Calculated properties

Compound  Space group  Functional  Remark  Result  measured
SrCa3  Pm-3m, no. 221  GGA-PBEsol  -  G_Hill 6.43 GPa; E_Hill 17.03 GPa; stiffness matrix element C11 19.55 GPa; stiffness matrix element C12 14.35 GPa; stiffness matrix element C44 11.61 GPa; polycrystalline Poisson's ratio ν (Hill average) 0.324  -
Hf2Zr3O10  R-3m  SevenNet-l3i5 (machine-learned potential)  -  G_Hill 98.76 GPa; E_Hill 260.3 GPa; stiffness matrix element C11 362.0 GPa; stiffness matrix element C12 154.8 GPa; stiffness matrix element C13 196.7 GPa; stiffness matrix element C33 322.3 GPa  -
Co2ZnTe4  Fd-3m, no. 227  PET-OMat-S (machine-learned potential)  -  G_Hill 27.85 GPa; E_Hill 72.66 GPa; stiffness matrix element C11 91.67 GPa; stiffness matrix element C12 46.98 GPa; stiffness matrix element C44 32.27 GPa; polycrystalline Poisson's ratio ν (Hill average) 0.304  -
Sn2ZrBa3O9  P4/mmm, no. 123  MACE-MPA-0 (machine-learned potential)  -  G_Hill 82.36 GPa; E_Hill 205.9 GPa; polycrystalline Poisson's ratio ν (Hill average) 0.250; speed of sound (longitudinal, polycrystalline) 6.136 km/s; S-wave velocity of the polycrystalline material 3.543 km/s; Debye temperature (elastic) 475.6 K  -
Ag2CuSn3  P63/mmc  MACE-MPA-0 (machine-learned potential)  -  G_Hill 10.75 GPa; E_Hill 30.21 GPa; stiffness matrix element C11 63.98 GPa; stiffness matrix element C12 57.13 GPa; stiffness matrix element C13 37.59 GPa; stiffness matrix element C33 88.39 GPa  -
titanium orthosilicate (TiSiO4)  P2, no. 3  rigid-ion Morse (force field)  -  G_Hill 23.59 GPa; E_Hill 49.66 GPa; polycrystalline Poisson's ratio ν (Hill average) 0.053; speed of sound (longitudinal, polycrystalline) 4.476 km/s; S-wave velocity of the polycrystalline material 3.076 km/s; Debye temperature (elastic) 399.6 K  -
La2SbF2Cl  P4mm, no. 99  r²SCAN  doubtful: the cell is unstable against strain in DFT  G_Hill 18.05 GPa; E_Hill 49.72 GPa; stiffness matrix element C11 109.8 GPa; stiffness matrix element C12 35.56 GPa; stiffness matrix element C13 57.03 GPa; stiffness matrix element C33 88.66 GPa  -
gallium mononitride (GaN)  P6_3/mmc, no. 194  LDA  -  G_Hill 62.11 GPa; E_Hill 171.3 GPa; total energy per atom referenced to the wurtzite (B4) structure 581.3 meV/atom; polycrystalline Poisson's ratio ν (Hill average) 0.380  GaN (P63mc): shear modulus = 118 GPa, Poisson's ratio = 0.18 (single crystal, 298 K); GaN (hexagonal, P63mc): Young's modulus = 305 GPa (Voigt average of measured single-crystal stiffnesses)
AlIn5P6  Cm, no. 8  MACE-MPA-0 (machine-learned potential)  -  G_Hill 31.31 GPa; E_Hill 82.19 GPa; polycrystalline Poisson's ratio ν (Hill average) 0.313; Vickers hardness H_V from an empirical formula 4.727 GPa; speed of sound (longitudinal, polycrystalline) 5.195 km/s; S-wave velocity of the polycrystalline material 2.712 km/s  -
Co8Ta3Nb  P3m1, no. 156  MACE-MPA-0 (machine-learned potential)  -  G_Hill 68.74 GPa; E_Hill 186.7 GPa; stiffness matrix element C11 334.5 GPa; stiffness matrix element C12 174.1 GPa; stiffness matrix element C13 165.0 GPa; stiffness matrix element C33 301.8 GPa  -
Ir8GeSi7  Cm  MACE-MPA-0 (machine-learned potential)  -  G_Hill 89.90 GPa; E_Hill 233.4 GPa; polycrystalline Poisson's ratio ν (Hill average) 0.298; speed of sound (longitudinal, polycrystalline) 4.937 km/s; S-wave velocity of the polycrystalline material 2.647 km/s; Debye temperature (elastic) 359.9 K  -
rhombohedral tungsten(IV) sulfide  -  GFN1-xTB (tight binding)  -  G_Hill 38.56 GPa; E_Hill 95.86 GPa; ΔE relative to 2H -1.11 meV/atom; polycrystalline Poisson's ratio ν (Hill average) 0.243  WS2 (P63/mmc): Young's modulus = 302.4 GPa (monolayer)